Simulation summary

When calcium iron gallium oxide (CaFeGaO4) [Cmcm, No. 63] is calculated with PBEsol+U, the largest local magnetic moment (spin contribution) is 4.131 μB.
We ran PBEsol on zinc telluride (ZnTe) [Pmmn, No. 59] and found that its lattice constant a is 4.288 Å, its b-axis lattice constant is 13.20 Å and its c is 6.463 Å.
We ran SevenNet-0 (machine-learned potential) on a neutral fluorine-site vacancy (V_F) in sodium acid fluoride (NaHF2) [Pnnm, No. 58] (32-atom cell, from the pure elements) and found that its energy of formation is 5.11 eV.
We ran r2SCAN+D3(BJ) on O1-nickel(IV) oxide and found that its lattice constant a is 2.773 Å.